Computed values

Calculations on rhombohedral CdSe2Sn (R3m, No. 160) with BEEF-vdW yield an atomic volume of 34 Å³/atom.
Calculations on In3GaAs2Sb2 (Amm2) with WC yield an atomic volume of 30 Å³/atom.
With DFT (r2SCAN), we obtain for InAu2Sb (Pmma) an atomic volume of 23 Å³/atom.
Calculations on monoclinic Bi6CeLa2Sn3 (C2/m, No. 12) with DFT (r2SCAN) yield an atomic volume of 30 Å³/atom.